DFT results

* SnPt₃SSe₇ (P3m1): MS1 average DOS within approximately ±0.4 eV of the Fermi level 0.117 states/eV per atom
* Mg2FeO4 (I41/amd): DFT-LDA average DOS within approximately ±0.4 eV of the Fermi level 0.399 states/eV per atom, spin polarization near the Fermi level 99.48 %, largest single-site spin moment (m_max) 3.205 Bohr magnetons
* α-TiPd, zirconium substituting for titanium, 1 in every 16 substituted: SG4 average DOS within approximately ±0.4 eV of the Fermi level 1.170 states/eV per atom
* LaMnNP (P4/nmm), barium substituting for lanthanum, 1 in every 8 substituted: r²SCAN average DOS within approximately ±0.4 eV of the Fermi level 0.189 states/eV per atom, spin polarization near the Fermi level 14.28 %, total magnetic moment per cell 14.6 Bohr magnetons, largest single-site spin moment (m_max) 2.038 Bohr magnetons
* Zr₃GaO (Cmcm), neutral vacant zirconium site (14-fold site), periodic cell with 30 atoms: r²SCAN average DOS within approximately ±0.4 eV of the Fermi level 0.524 states/eV per atom
* Pd₆Au₅Ag (P2/m): optPBE-vdW average DOS within approximately ±0.4 eV of the Fermi level 0.833 states/eV per atom
* MgHfZn₂ (Fm3̄m), copper substituting for magnesium, 1 in every 8 substituted: GGA-PBEsol average DOS within approximately ±0.4 eV of the Fermi level 0.316 states/eV per atom
* ScHfGa6 (P4/mmm), neutral Sc-on-Ga antisite (next to 8 Ga and 4 Hf), 32-atom cell: r2SCAN+SOC average DOS within approximately ±0.4 eV of the Fermi level 0.356 states/eV per atom
* Hf₄InGa (P4/mcc), neutral vacant hafnium site, periodic cell with 24 atoms: HSE average DOS within approximately ±0.4 eV of the Fermi level 0.645 states/eV per atom
* LaNi6Cu6 (C2/m): DFT-LDA average DOS within approximately ±0.4 eV of the Fermi level 0.826 states/eV per atom
* ZrNbAlC (P6₃mc): r2SCAN+SOC average DOS within approximately ±0.4 eV of the Fermi level 0.337 states/eV per atom
* Ag₂Zn₃Al₂ (C2/m), neutral interstitial boron atom, periodic cell with 28 atoms: HSE average DOS within approximately ±0.4 eV of the Fermi level 0.266 states/eV per atom
* La₃Cr₂N₆ (I4/mmm): OFR2 average DOS within approximately ±0.4 eV of the Fermi level 0.495 states/eV per atom, spin polarization near the Fermi level 61.47 %
* MoNi₂Si₂ (P4/mbm): HSE average DOS within approximately ±0.4 eV of the Fermi level 0.115 states/eV per atom
* ScHf3N4 (Pm-3m), neutral Hf vacancy, 32-atom cell: HSE average DOS within approximately ±0.4 eV of the Fermi level 0.191 states/eV per atom
* Sr₂Pd₄Ge₃Si (P4̄m2): HSE average DOS within approximately ±0.4 eV of the Fermi level 0.413 states/eV per atom
* Ba₃LaAu₄ (P4/mmm), silver substituting for gold (8-fold site), 1 in every 16 substituted: r2SCAN+SOC average DOS within approximately ±0.4 eV of the Fermi level 0.720 states/eV per atom
* RuRh₂Al₃ (P4/mmm), neutral antisite rhodium on the ruthenium sublattice, periodic cell with 24 atoms: r²SCAN average DOS within approximately ±0.4 eV of the Fermi level 0.215 states/eV per atom
* CuAsSe (Pnma): HLE17 average DOS within approximately ±0.4 eV of the Fermi level 0.086 states/eV per atom
* VAu₃ (I4/mmm): DFT-LDA average DOS within approximately ±0.4 eV of the Fermi level 0.899 states/eV per atom, largest single-site spin moment (m_max) 2.018 Bohr magnetons
* LaRhPdSbAs (P4/nmm): DFT-LDA average DOS within approximately ±0.4 eV of the Fermi level 0.457 states/eV per atom
* Ti₄MoCo₃ (P4/mmm), hafnium substituting for titanium (next to 4 Co, 4 Mo and 6 Ti), 1 in every 16 substituted: AM05 average DOS within approximately ±0.4 eV of the Fermi level 1.037 states/eV per atom
* Au₅Ag₄In₆ (Cm), zinc substituting for silver (site 3 of 4), 1 in every 12 substituted: r²SCAN average DOS within approximately ±0.4 eV of the Fermi level 0.343 states/eV per atom
* Mo₂Ga₂C (P6₃/mmc), vanadium substituting for molybdenum, 25% V doping: r2SCAN+D3(BJ) average DOS within approximately ±0.4 eV of the Fermi level 0.441 states/eV per atom
* Hf₂GeSb (R3m), bismuth substituting for antimony, 1 in every 13 substituted: GGA-PBEsol average DOS within approximately ±0.4 eV of the Fermi level 0.515 states/eV per atom
* PtNiAgAl3 (P3m1), neutral Pt vacancy, 24-atom cell: vdW-DF3-opt1 average DOS within approximately ±0.4 eV of the Fermi level 0.370 states/eV per atom
* HfTiSe₂Te₂ (P3m1), antimony substituting for tellurium (site 1 of 4), 1 in every 12 substituted: r2SCAN+D3(BJ) average DOS within approximately ±0.4 eV of the Fermi level 0.359 states/eV per atom
* La2Rh4AgSn3 (C222), Pb substituting for Sn (8-fold site), 1 in 9: HSE average DOS within approximately ±0.4 eV of the Fermi level 0.433 states/eV per atom
* BaCaGa2Si2 (P63/mmc), neutral Ba vacancy, 36-atom cell: HSE average DOS within approximately ±0.4 eV of the Fermi level 0.289 states/eV per atom
* Ca₂Nb₃O₈ (C2/m), tantalum substituting for niobium (site 2 of 2), 1 in every 6 substituted: HSE03 (remark: doubtful: the average over energy may be far from the value at the Fermi level itself, and can even change the other way) average DOS within approximately ±0.4 eV of the Fermi level 0.033 states/eV per atom
* B2 CoAl, manganese substituting for aluminum, 3.12% Mn doping: GGA-PBEsol average DOS within approximately ±0.4 eV of the Fermi level 0.492 states/eV per atom, spin polarization near the Fermi level 9.36 %, total magnetic moment per cell 4.98 Bohr magnetons, largest single-site spin moment (m_max) 2.964 Bohr magnetons
* HfRu₂Si₂ (I4/mmm), gallium substituting for silicon, 1 in every 10 substituted: rMS-RPBEl average DOS within approximately ±0.4 eV of the Fermi level 0.392 states/eV per atom